Simulation summary

Y3Ag2Al (No. 164), neutral Al-on-Y antisite (Al_Y) (next to 5 Ag, 3 Al and 6 Y), 36 atoms/cell / r2SCAN / average outward displacement of the defect's nearest neighbors: -0.171 Å / max. displacement of host atoms: 0.426 Å
K5RbAu2Br4 (C2) / PBEsol / bulk modulus K: 14 GPa